{"compound": "ordered Cs0.5Rb0.5SrBi", "space_group": "P4mm", "method": "r²SCAN+rVV10 shifted to the HSE06 gap", "theoretical blueshift of the absorption onset from the bandgap [eV]": 0.43, "photon energy hν at the 10 per micron onset of direct absorption [eV]": 2.18, "α_direct at λ = 589 nm [per μm]": 7.5, "η_max of an ideal 0.5 μm thick solar cell (direct transitions only) [%]": 20.1}